PBEsol gives In₃BP₄ (P4̄3m, no. 215) (at 1.5 GPa) a mean atomic volume of 20.8 A^3/atom. PBEsol gives NbLi₆AsO₈ (P2, no. 3) (+1% uniaxial strain along [010]) a strain energy per atom of 0.343 meV atom⁻¹ and a uniaxial normal stress (compression negative) of 1.317 GPa. PBE gives Ti₂NbSi₆ (C222, no. 21) a formation energy from the elements of -0.56 eV per atom. PBE gives Ni₂GeSi (Pmn2₁, no. 31) (+2% biaxial strain in the (001) plane) a density of states within about 0.2 eV of the Fermi energy of 0.266 states/eV per atom. PBE+U gives LuMn4Cu3O12 (Im-3) a formation energy from the elements of -1.83 eV per atom. r²SCAN gives NiNa₂CsF₅ (P4/mbm, no. 127) a calculated gap between occupied and unoccupied bands at the sampled k-points (may overestimate the band gap, reported as 0 below 0.1 eV) of 1.01 eV. PET-OMAD-S+D3(BJ) (machine-learned potential) gives Al4SbAs3 (P-43m) (-0.75% biaxial strain in the (001) plane) a strain energy per atom of 0.743 meV atom⁻¹ and an average in-plane stress (σxx + σyy)/2 (tensile > 0) of -0.690 GPa. PBE predicts that InZnNiAs (P3m1, no. 156) (on the lattice of NiZnInSb) has a mean distance to the closest neighbouring atom of 2.551 Å and an avg. NN distance at the As site (9 neighbors) of 2.878 Å. PBEsol predicts that an atomically thin sheet of Cr₂IBr₅ (-1% biaxial strain in its plane) has a maximum local spin moment of 2.741 μ_B, a strain energy per atom of 1.160 meV atom⁻¹ and an average in-plane stress σ2D (+ tensile, − compressive) of -0.431 N/m. PBE gives Co₈Si₃Ge (Pm, no. 6) (spins ferromagnetic) a unit-cell edge length a of 4.929 Å, a lattice constant b of 3.737 Å, a cell length c of 7.085 Å, a crystal density of 7.996 g cm⁻³, a mean distance to the closest neighbouring atom of 2.318 Å and a lattice parameter β (conventional cell) of 90.17 deg. PBE+U predicts that spinel cobalt(II) chromite has a maximum local spin moment of 2.964 μ_B. vdW-DF-cx gives Mo2PtNi (Pmmm) (on the lattice of Fe2PtNi) a density of states within about 0.2 eV of the Fermi energy of 0.820 states/eV per atom and a ⟨vF⟩ of 3.548 10⁵ m/s.